First-principles data

Task: estimate the PET-OMAD-S (machine-learned potential) result for SnInAu [P63mc] (remark: without LO-TO splitting).
Answer: top zone-centre optical mode 130 cm-1

Q: What does r²SCAN+rVV10 give for Bi2Sb2STe5 [R3m] (remark: without LO-TO splitting)?
A: The top zone-centre optical mode is 208 cm-1.

Task: estimate the GGA-PBEsol result for ZnHg2Be3S6 [P3m1] (remark: without LO-TO splitting).
Answer: top zone-centre optical mode 635 cm-1

Task: estimate the GGA-PBEsol result for In2GeBr2I2 [C2/m] (on the lattice of In2SnBr2I2) (remark: without LO-TO splitting).
Answer: top zone-centre optical mode 130 cm-1

Task: estimate the GGA-PBEsol result for Al2Ga5P3Sb4 [R3m] (+3% biaxial strain in the (0001) plane, other dimensions held) (remark: without LO-TO splitting).
Answer: top zone-centre optical mode 414 cm-1

Task: estimate the PET-MAD-S 1.6 (machine-learned potential) result for BiHgSrK [F-43m] (remark: without LO-TO splitting).
Answer: top zone-centre optical mode 128 cm-1

Task: estimate the r²SCAN result for AlNi2 [I4/mmm] (remark: without LO-TO splitting).
Answer: top zone-centre optical mode 335 cm-1

Q: What does rVV10 give for Sb4Se3 [R-3m] (remark: without LO-TO splitting)?
A: The top zone-centre optical mode is 181 cm-1.

Task: estimate the GGA-PBEsol result for CaHN [Pnma] (remark: without LO-TO splitting).
Answer: top zone-centre optical mode 3231 cm-1

Task: estimate the r²SCAN result for SnAg2BaS4 [I222] (-3.6% uniaxial strain along [010], other dimensions held) (remark: without LO-TO splitting).
Answer: top zone-centre optical mode 359 cm-1

Q: What does HISS give for TaNiSi [F-43m] (+2% biaxial strain in the (001) plane) (remark: without LO-TO splitting)?
A: The top zone-centre optical mode is 336 cm-1.

Task: estimate the r²SCAN result for AuRhTi [C2/c] (on the lattice of TiRhCu) (remark: without LO-TO splitting).
Answer: top zone-centre optical mode 300 cm-1